LAK on r2SCAN geometries gives an O atom (bonded to 2 In and 1 Ga; 2.96 Å from the defect) at an O vacancy holding one H (charge -1; as H on metal; the missing O was bonded to 2 In and 1 Zn; nearest metals Zn at 1.8 Å, In at 2.3 Å, In at 2.3 Å, Ga at 3.2 Å and Ga at 3.7 Å) in amorphous InGaZnO4 of low density (4.75 g/cm³) (remark: such values missed their lab check; a learned potential made the glass; metals trap two of the electrons, and in HSE06 such forms are almost never as stable as charge +1; the sign means little, as η is near 1) a C_Q(¹⁷O) of 4.91 MHz.